With DFT (r2SCAN), we obtain for AsGe3Rh4 (space group Pm) an average QTAIM atomic volume of Rh of 16.3 Å^3, an average QTAIM atomic volume of Ge of 13.8 Å^3 and an average QTAIM atomic volume of As of 15.3 Å^3. Calculations on Cl4Cs2OSe (space group Cmcm) with r2SCAN+rVV10 yield an average QTAIM atomic volume of Cs of 36.7 Å^3, an average QTAIM atomic volume of O of 19.4 Å^3, an average QTAIM atomic volume of Se of 15.5 Å^3 and an average QTAIM atomic volume of Cl of 32.3 Å^3. Calculations on Cs2Te2 (space group P-62m) with r2SCAN+rVV10 yield an average QTAIM atomic volume of Cs of 42.6 Å^3 and an average QTAIM atomic volume of Te of 54.3 Å^3. Calculations on Co3PdRh (space group Cmcm) with DFT (r2SCAN) yield an average QTAIM atomic volume of Co of 10.7 Å^3, an average QTAIM atomic volume of Rh of 15.3 Å^3 and an average QTAIM atomic volume of Pd of 15.1 Å^3. With DFT (r2SCAN), we obtain for O4Rh2Sr (space group I41) an average QTAIM atomic volume of Sr of 15.8 Å^3, an average QTAIM atomic volume of Rh of 13.8 Å^3 and an average QTAIM atomic volume of O of 12.1 Å^3. Calculations on Ag5IrMg6 (space group Immm) with DFT (r2SCAN) yield an average QTAIM atomic volume of Mg of 6.0 Å^3, an average QTAIM atomic volume of Ir of 34.8 Å^3 and an average QTAIM atomic volume of Ag of 27.6 Å^3. Calculations on MnPt2Sc (space group I4/mmm) with DFT (r2SCAN) yield an average QTAIM atomic volume of Sc of 9.5 Å^3, an average QTAIM atomic volume of Mn of 11.4 Å^3 and an average QTAIM atomic volume of Pt of 21.8 Å^3. Calculations on CsCl-type CaCd with DFT (r2SCAN) yield an average QTAIM atomic volume of Ca of 15.9 Å^3 and an average QTAIM atomic volume of Cd of 39.7 Å^3. With DFT (r2SCAN), we obtain for Al2AuMn (space group P4/mmm) an average QTAIM atomic volume of Mn of 13.7 Å^3, an average QTAIM atomic volume of Au of 26.6 Å^3 and an average QTAIM atomic volume of Al of 9.7 Å^3. Calculations on Bi3Mg2Nb3O14 (space group R-3m) with DFT (r2SCAN) yield an average QTAIM atomic volume of Bi of 17.1 Å^3, an average QTAIM atomic volume of Mg of 5.3 Å^3, an average QTAIM atomic volume of Nb of 8.8 Å^3 and an average QTAIM atomic volume of O of 13.8 Å^3. With r2SCAN+U, we obtain for MnO7P2V (space group C2) an average QTAIM atomic volume of Mn of 10.8 Å^3, an average QTAIM atomic volume of V of 10.7 Å^3, an average QTAIM atomic volume of P of 2.7 Å^3 and an average QTAIM atomic volume of O of 14.0 Å^3. With DFT (r2SCAN), we obtain for GaIrU (space group P-62m) an average QTAIM atomic volume of U of 19.6 Å^3, an average QTAIM atomic volume of Ir of 22.6 Å^3 and an average QTAIM atomic volume of Ga of 14.5 Å^3.